Dy2O3 in Ia-3, interstitial As by r2SCAN with HSE06 band edges (remark: a lower state may be missing) -> 0–0 transition energy for hole capture starting from charge state -1 3.02 eV, d_FC (hole capture, initial charge state -1) 1.36 eV, full width at half maximum of the emission band at 300 K for hole capture at charge -1 0.67 eV
the reactant complex of the gas-phase reaction Al(CH3CH(CH3)O)(CH3)2 + SiH(OSiH3)3 → AlH(CH3CH(CH3)O)(CH3) + Si(CH3)(OSiH3)3, singlet; second reactant: a molecular model of a hydride; surface modeled: silica by PBE0-D3(BJ)//ωB97X-D3(BJ) (remark: not checked against measurements) -> ΔH(298 K) relative to separated reactants -98.5 kJ/mol
bare Ru(0001) versus amorphous HfO2 with 6.7 OH per nm², initial uptake of HfCl4 after the inhibitor benzaldehyde (100 Pa; a full layer wherever it stays), precursor at 10 Pa by transition-state theory on optB88-vdW//r2SCAN+rVV10 (no better than guessing on published processes) (remark: r2SCAN+rVV10 missed its lab check on sticking probabilities; first steps on ideal surfaces, not a film's selectivity; one patch of a glass that a learned potential made; the limits are for a further step that takes 1 s or no time; this approach missed its lab check on selectivity; uptake on HfO2 may be too high; uptake on Ru(0001) may be too high) -> lower bound on the uptake rate on Ru(0001) relative to that on HfO2 at 150 °C, as log10 -4.1, lower bound on the uptake rate on Ru(0001) relative to that on HfO2 at 250 °C, as log10 -6.4, lower bound on the uptake rate on Ru(0001) relative to that on HfO2 at 350 °C, as log10 -8.1, log10(uptake rate on Ru(0001) / uptake rate on HfO2) at 150 °C, upper limit 0.0, log10(uptake rate on Ru(0001) / uptake rate on HfO2) at 250 °C, upper limit -3.9, log10(uptake rate on Ru(0001) / uptake rate on HfO2) at 350 °C, upper limit -4.0
3C-SiC (F-43m) with B on 3.12% of the C sites (1.5×10²¹ cm⁻³), periodic array of neutral dopants, at the undoped r2SCAN lattice, no spin-orbit coupling by DFT (r2SCAN) (remark: not checked against measurements) -> VBM shift upon doping, with host-core alignment 0.295 eV, retained spectral weight at the valence band maximum (VBM) 72 %, atom-projected weight of B at the valence band edge E_V 14 %, VBM exchange splitting ΔE_ex (minority − majority) 0.049 eV, ΔE_C on doping (host-core aligned) 0.075 eV, CBM spectral weight 99 %
Cl solute at the 52.2° asymmetric Σ75 (3 -4 0)/(2 -11 10) boundary in RuAl (CsCl structure), lowest configuration found in the search, areal density 3.0 solute atoms/nm² by PBEsol + Landauer transport (remark: the same calculation in r2SCAN missed its lab check on pure metals' clean boundaries; the solute changed the boundary's structure; a lower structure may exist) -> added area-specific resistance vs. the undoped boundary 0.57 fΩ m², ASR (area-specific resistance) 1.85 fΩ m², electron reflection coefficient R (mean), (3 -4 0) side incidence 71.5 %, electron reflection coefficient R (mean), (2 -11 10) side incidence 71.6 %, conductance per area from the Landauer formula 0.3878 ×10¹⁵ S/m²
InGaZnO4 with an amorphous structure, O atom (neighbours Ga at 1.86 Å (which has 5 O), Ga at 1.88 Å (4 O), In at 2.31 Å (4 O), In at 2.42 Å (6 O); 3.77 Å from the defect) at an O vacancy (charge 0; the missing O was bonded to 3 In and 1 Zn; nearest metals In at 1.7 Å, Zn at 1.7 Å, In at 2.3 Å, In at 2.6 Å and Ga at 3.6 Å) by r2SCAN with half a core hole (remark: such values missed their lab check; a learned potential made the glass) -> O K-edge XAS onset shift vs. the same atom in the defect-free structure -0.13 eV, O K-edge absorption centroid shift relative to the same atom without the defect -0.15 eV
bare Ru(0001), reaction HfCp(NMe2)3 → Hf(C5H5)(NMe2)2* + NMe2* (HfCp(NMe2)3 = (cyclopentadienyl)tris(dimethylamido)hafnium) at a full inhibitor layer of 1-hexyne (bound by BuCCH → C6H9* + ½ H2; 6.3 per nm²), 1.57 nm² cell, gas at 10 Pa by transition-state theory on r2SCAN+rVV10 (remark: not checked against measurements; a surface atom is drawn up, over an unknown barrier; from a constrained structure, not a true saddle; the final products' energy is unknown; with estimated vibrations) -> base-10 logarithm of the per-site net rate in s⁻¹ at 150 °C, assuming no competing reactions -115.1, base-10 logarithm of the per-site net rate in s⁻¹ at 250 °C, assuming no competing reactions -94.4, base-10 logarithm of the per-site net rate in s⁻¹ at 350 °C, assuming no competing reactions -80.3
alpha-quartz silica in P3_221, carbon atom occupying an oxygen lattice site next to a nitrogen atom occupying an oxygen lattice site, charge 0, spin 1/2, about C1 symmetry, nucleus: Si with 3 O at 1.62 to 1.64 Å and 1 C at 1.86 Å, 1.86 Å from the atom with the most spin by hybrid DFT (HSE06) (remark: the isotropic part lacks core polarization) -> smallest-magnitude principal value of the ²⁹Si hyperfine tensor 41.8 MHz, ²⁹Si principal hyperfine coupling constant (intermediate in magnitude) 45.9 MHz, ²⁹Si A-tensor eigenvalue of greatest magnitude 48.0 MHz